Simulation summary

[HSE06 on r2SCAN+rVV10 geometries] wz-AlN:Ca,Si with 16.7% Ca and 16.7% Si as percentages of all cation sites, uniform switching path through layered-hexagonal, (0001) film, ε_biax = -3%, one quasirandom Al32Ca8Si8N48 cell: calculated bandgap energy (at the transition state) = 2.50 eV
[HSE06 on r2SCAN+rVV10 geometries] periodic stack of TiO2 and GeO2 (101) layers sharing one rutile lattice, sublayers of 3 and 1 cation planes, respectively, stress-free P21/c structure (remark: not checked against measurements): calculated bandgap energy = 3.55 eV
[HSE06 on r2SCAN+rVV10 geometries] layered hexagonal (held flat) AlN with Zn on 8.33% of the cation sites and Hf on 8.33% of the cation sites, clamped to the wurtzite phase's (0001) plane at -3% biaxial strain, one quasi-random Al40Zn4Hf4N48 cell (remark: this method missed its lab check): calculated bandgap energy (counting any defect levels) = 3.40 eV
[r2SCAN+rVV10] bilayer of BiTeI (Te-Bi-I from the bottom) in AbC BcA stacking, stacking order: bottom → top, anions: uppercase (remark: not checked against measurements): calculated bandgap energy = 1.46 eV
[HSE06 on r2SCAN+rVV10 geometries] polar orthorhombic (Pca21) HfO2 with Al on 3.12% of the cation sites and P on 3.12% of the cation sites, stress-free, one quasi-random Hf30AlPO64 cell, uniform polarization reversal through the tetragonal structure (remark: a more distorted form of the stress-free polar phase is lower; the tetragonal structure is distorted): calculated bandgap energy (at the transition state) = 5.48 eV
[HSE06 on r2SCAN+rVV10 geometries] 8-formula-unit perovskite BaZrO3 cell containing 1 N and 1 F in place of O atoms, lowest-energy ordering found, stress-free Pmm2 structure (remark: not checked against measurements; its symmetry isn't settled): calculated bandgap energy = 4.18 eV
[HSE06 on r2SCAN+rVV10 geometries] In-doped layered hexagonal GaN (16.7% of cation sites, layers held flat), epitaxially strained to the (0001) plane of the wurtzite phase at -1% biaxial strain, single Ga40In8N48 SQS (remark: this method missed its lab check): calculated bandgap energy (counting any defect levels) = 2.89 eV
[GGA-PBEsol] rocksalt MgO with 1 Nb_Mg and 3 Li_Mg per 16 f.u., energetically lowest arrangement found, zero-stress geometry, Fmm2 (No. 42) (remark: not checked against measurements): calculated bandgap energy = 3.12 eV